Calculated properties

Cl-terminated Si(100)-(2×1) (one Cl per dimer atom), surface Si atom (bonded to 3 Si, and to I of the adsorbate; 1.9 Å below the adsorbate-free surface's top heavy atom) beside reacted HfI4 (split into ClHfI3 (with Cl from the slab, with no bond to the surface) and I (on Si)), surface coverage 0.85 nm⁻² | PBEsol ΔSCF on r²SCAN+rVV10 geometries (remark: its lab check passed, but had no case like this; other products may be lower) | silicon 2p3/2 ionisation energy referred to the adsorbate-free surface's vacuum level after calibration against a single measured line 105.57 eV | XPS chemical shift of Si 2p3/2 from the substrate component 0.56 eV